Calculated properties

Calculations on Sc3GaC in Pm-3m, no. 221 (using the Sc3SnC cell parameters) with PET-MAD-S 1.6 (machine-learned potential) yield a shear modulus (VRH average) of 81.64 GPa, a Hill Young's modulus EH of 185.7 GPa, an elastic tensor component C11 of 211.3 GPa, an elastic tensor component C12 of 22.50 GPa, an elastic tensor component C44 of 74.08 GPa and a ν_VRH of 0.138.